Simulation summary

## amorphous gallium zinc oxide with an atomic Ga:Zn ratio of 1:5, Zn atom (bonded to 4 O at 1.91 to 2.30 Å), defect-free, quenched sample 7
HSE06 on r2SCAN geometries results
remark: such values missed their lab check; a learned potential made the glass
⁶⁷Zn quadrupolar coupling constant C_Q: 28.1 MHz

## amorphous In-Ga-Zn-O (In:Ga:Zn = 5:1:6), Zn atom (bonded to 4 O; 3.37 Å from the defect) at an O vacancy with one H 2.6 Å away (charge -1; as H on metal; the missing O was bonded to 2 In and 2 Zn; the metals nearest to the vacant site are In at 1.6 Å, In at 1.9 Å, Zn at 2.6 Å, Zn at 2.7 Å and Zn at 2.9 Å)
DFT (r2SCAN) results
remark: such values missed their lab check; a learned potential made the glass; it may ionize in a larger cell; metals trap two of the electrons, and in HSE06 such forms are almost never as stable as charge +1
⁶⁷Zn quadrupolar coupling constant C_Q: 18.7 MHz
η_Q: 0.84

## amorphous gallium zinc oxide with an atomic Ga:Zn ratio of 5:1, Zn atom (bonded to 4 O; 3.10 Å from the defect) at an O vacancy with two H 2.7 and 4.2 Å away (charge +2; as one H on metal and a hydroxyl; the missing O was bonded to 3 Ga; the metals nearest to the vacant site are Ga at 2.0 Å, Ga at 2.1 Å, Ga at 2.4 Å, Ga at 2.8 Å and Ga at 3.4 Å)
HSE06 on r2SCAN geometries results
remark: such values missed their lab check; a learned potential made the glass
⁶⁷Zn quadrupolar coupling constant C_Q: -12.5 MHz

## amorphous gallium zinc oxide with an atomic Ga:Zn ratio of 1:2, Zn atom (bonded to 3 O; to 4 O without the defect; 2.49 Å from the defect) at an O vacancy (charge +2; the missing O was bonded to 1 Ga and 3 Zn; nearest metals Zn at 2.5 Å, Zn at 2.7 Å, Zn at 2.8 Å, Zn at 2.9 Å and Ga at 3.0 Å)
DFT (r2SCAN) results
remark: such values missed their lab check; a learned potential made the glass; includes a lasting rearrangement of the glass
⁶⁷Zn quadrupolar coupling constant C_Q: 58.5 MHz
η_Q: 0.20

## amorphous In-Ga-Zn-O (In:Ga:Zn = 1:3:6), Zn atom (bonded to 4 O; 3.96 Å from the defect) at an O vacancy holding one H (charge +1; as H on metal; the missing O was bonded to 1 Ga and 2 Zn; nearest metals Zn at 1.8 Å, Ga at 1.8 Å, Ga at 2.8 Å, Zn at 2.9 Å and Zn at 3.4 Å)
HSE06 on r2SCAN geometries results
remark: such values missed their lab check; a learned potential made the glass
⁶⁷Zn quadrupolar coupling constant C_Q: 46.5 MHz

## amorphous indium zinc oxide with an atomic In:Zn ratio of 1:3, Zn atom (bonded to 4 O at 1.92 to 2.05 Å), defect-free, quenched sample 6
HSE06 on r2SCAN geometries results
remark: such values missed their lab check; a learned potential made the glass
⁶⁷Zn quadrupolar coupling constant C_Q: -18.1 MHz

## amorphous indium zinc oxide with an atomic In:Zn ratio of 2:1, Zn atom (bonded to 5 O at 1.89 to 2.27 Å), defect-free, quenched sample 6
HSE06 on r2SCAN geometries results
remark: such values missed their lab check; a learned potential made the glass
⁶⁷Zn quadrupolar coupling constant C_Q: -29.1 MHz

## amorphous In-Ga-Zn-O (In:Ga:Zn = 1:1:4), Zn atom (bonded to 4 O at 1.96 to 2.07 Å), defect-free, quenched sample 6
DFT (r2SCAN) results
remark: such values missed their lab check; a learned potential made the glass
⁶⁷Zn quadrupolar coupling constant C_Q: 13.3 MHz
η_Q: 0.24

## amorphous gallium zinc oxide with an atomic Ga:Zn ratio of 1:1, Zn atom (bonded to 4 O; 3.96 Å from the defect) at an O vacancy holding one H (charge +1; as H on metal; the missing O was bonded to 2 Ga and 2 Zn; nearest metals Ga at 1.8 Å, Ga at 2.1 Å, Zn at 2.4 Å, Zn at 2.4 Å and Zn at 3.5 Å)
DFT (r2SCAN) results
remark: such values missed their lab check; a learned potential made the glass
⁶⁷Zn quadrupolar coupling constant C_Q: 13.5 MHz
η_Q: 0.88

## amorphous In-Ga-Zn oxide (In:Ga:Zn = 2:1:3), Zn atom (bonded to 4 O; 3.13 Å from the defect) at an O vacancy holding one H (charge -1; as H on metal; the missing O was bonded to 1 In, 1 Ga and 1 Zn; nearest metals Zn at 1.7 Å, Ga at 1.7 Å, In at 2.3 Å, In at 2.8 Å and Zn at 3.2 Å)
DFT (r2SCAN) results
remark: such values missed their lab check; a learned potential made the glass; it may ionize in a larger cell; metals trap two of the electrons, and in HSE06 such forms are almost never as stable as charge +1
⁶⁷Zn quadrupolar coupling constant C_Q: 28.4 MHz
η_Q: 0.43

## amorphous indium zinc oxide with an atomic In:Zn ratio of 1:1, Zn atom (bonded to 4 O at 1.94 to 2.02 Å), defect-free, quenched sample 7
DFT (r2SCAN) results
remark: such values missed their lab check; a learned potential made the glass
⁶⁷Zn quadrupolar coupling constant C_Q: 27.7 MHz
η_Q: 0.48

## amorphous In-Ga-Zn-O (In:Ga:Zn = 3:1:1), Zn atom (bonded to 4 O; 3.11 Å from the defect) at an O vacancy holding one H (charge +1; as H on metal; the missing O was bonded to 4 In; nearest metals In at 2.1 Å, In at 2.3 Å, In at 2.3 Å, In at 2.5 Å and In at 3.1 Å)
HSE06 on r2SCAN geometries results
remark: such values missed their lab check; a learned potential made the glass
⁶⁷Zn quadrupolar coupling constant C_Q: 15.1 MHz